First-principles data

According to PET-OMAD-S (machine-learned potential), a (11-20)-oriented trigonal In2GaSb3 surface [P3m1] (4.5 Å thick film) has a surface formation energy of 0.38 J/m².

At the PBE+D3(BJ) level, monoclinic AlGa7P7Sb [Cm] shows a directional harmonic mean hole mass ⟨1/m_h*⟩⁻¹ of 0.245 m₀ and an energy of mixing ΔE_mix (reference states: Ga8P7Sb and Al8P7Sb, both in space group Cm) of 3.577 meV per atom.

At the PET-MAD-S 1.6 (machine-learned potential) level, V_Se (q = 0) (site 2 of 4) in a sheet of TaMo3Se8 (relative to the pure elements, supercell of 36 atoms) shows a formation enthalpy of 2.98 eV.

At the r2SCAN+D3(BJ) level, a 2D form of Janus SnSSe (2-layer stack) (remark: doubtful) shows an ionisation energy of 6.19 eV.

At the GGA-PBEsol level, P_Ge (10-fold site) in rhombohedral MgAu2TiGe2 [R3m] (substituted fraction x = 1/8) shows an a-axis lattice constant of 4.279 Å, a lattice parameter c of 21.32 Å, an average bond length at the dopant site (10 nearest neighbors) of 2.888 Å and an atomic volume change ΔΩ/Ω_0 of -0.016 %.

According to r²SCAN, As_In (q = 0) (site 2 of 2) in rhombohedral In2Ga2AsSb3 [R3m] (relative to the pure elements, supercell of 32 atoms) has a formation enthalpy of 1.44 eV.

According to PBE+D3(BJ), Bi2BrI5 [Cm] has an enthalpy of formation of -0.82 eV per atom.

According to GGA-PBEsol, a (10-10)-oriented hexagonal InGaO3 surface [P6_3/mmc] (11.5 Å thick film) has a CBM depth below vacuum of 4.99 eV.

According to DFT-LDA, a (100)-oriented tetragonal CoPdGe surface [P4/nmm] (8.9 Å thick film) has a DOS within ~0.2 eV of E_F of 1.012 states/eV per atom, a spin polarisation near the Fermi level of -45.76 % and a highest spin magnetic moment among all atomic sites of 0.919 μ_B.

At the EAM (force field) level, the (111) surface of L12 TaCo3 [Pm-3m] (10.4 Å film) shows a surface formation energy of 2.07 J/m².

According to r²SCAN, W_Ti in rhombohedral TiNbC2 [R-3m] (substituted fraction x = 1/7) has a DOS within ~0.4 eV of E_F of 0.317 states/eV per atom.

According to GGA-PBEsol, Sn_Al (site 3 of 7) in monoclinic ordered Ta0.5Nb0.5Al3 [C2/m] (8.33% Sn-doped) has an a-axis lattice constant of 14.43 Å, a b-axis lattice constant of 3.861 Å, a lattice parameter c of 9.421 Å, an average bond length at the dopant site (12 nearest neighbors) of 2.901 Å and an atomic volume change ΔΩ/Ω_0 of 2.607 %.